(100) Fe2Co2Ni surface in I4mm, 4.9 Å film
functional: DFT-PBEsol
surface energy: 2.81 J/m²

Sc3Ni2Ga in P4/mmm, (110) surface, 11.2 Å film
functional: DFT (LDA)
remark: doubtful: it includes the strain energy of another functional's geometry
surface energy: 1.54 J/m²

(010) Rb2AgCl7 surface in C2/m, 10.3 Å film
functional: DFT-PBEsol
surface energy: 0.12 J/m²

(110) MgRuNiAl surface in F-43m, 16.8 Å film
functional: DFT-HSE06
remark: doubtful: it includes the strain energy of another functional's geometry
surface energy: 1.98 J/m²

(010) ThZrTiO6 surface in Cm, 7.8 Å film
functional: HISS
remark: doubtful: it includes the strain energy of another functional's geometry
surface energy: 1.06 J/m²

V7Co6 in R-3m, (10-11) surface, 4.0 Å film
functional: DFT-PBEsol
surface energy: 3.31 J/m²

(100) In2STe2 surface in Imm2, 6.5 Å film
functional: r2SCAN+D4
surface energy: 0.46 J/m²

Sc2Cu2In in P4/mbm, (100) surface, 3.6 Å film
functional: PET-OMAD-S (machine-learned potential)
surface energy: 1.50 J/m²

(101) Mn2B surface in I4/mcm, 6.3 Å film
functional: DFT-r2SCAN
remark: doubtful: it includes the strain energy of another functional's geometry
surface energy: 3.79 J/m²

(0001) Ni3AuBi8 surface in R-3, 3.7 Å film
functional: DFT-PBEsol
surface energy: 0.48 J/m²

(110) TiPt2Al surface in P4/mmm, 4.0 Å film
functional: MS-B86bl
remark: doubtful: it includes the strain energy of another functional's geometry
surface energy: 1.90 J/m²

(100) rutile-type SiO2 surface, 8.4 Å film
functional: DFT (LDA)
remark: doubtful: it includes the strain energy of another functional's geometry
surface energy: 1.66 J/m²
measured: SiO2 (amorphous): mean surface energy = 0.259 J/m² (296 K, surface enthalpy, dried precipitated silica gel, heat of solution calorimetry)

(010) HfSn2GeO8 surface in Cmmm, 10.0 Å film
functional: vdW-DF3-opt2
remark: doubtful: it includes the strain energy of another functional's geometry
surface energy: 1.38 J/m²

(110) orthorhombic NiGe surface, 4.3 Å film
functional: DFT-r2SCAN
remark: doubtful: it includes the strain energy of another functional's geometry
surface energy: 1.49 J/m²

(010) KTlCdSnTe4 surface in I222, 12.6 Å film
functional: DFT-HSE06
surface energy: 0.13 J/m²

(010) Ca2ScSbO6 surface in P2_1/c, 11.3 Å film
functional: MACE-MPA-0+D3(BJ) (machine-learned potential)
surface energy: 1.67 J/m²